Computed values

Calculations on orthorhombic BaCaSi in Pnma with r2SCAN meta-GGA yield a ΔHf of -0.53 eV atom⁻¹. Calculations on rhombohedral dithulium trisulfide in R-3c with r2SCAN meta-GGA yield a ΔHf of -2.39 eV atom⁻¹. Calculations on rhombohedral Ba2PoI2 in R-3m with rev-vdW-DF2 yield a ΔHf of -1.72 eV atom⁻¹. With DFT (PBE), we obtain for Cs5GdS4 in P-42m a ΔHf of -1.23 eV atom⁻¹.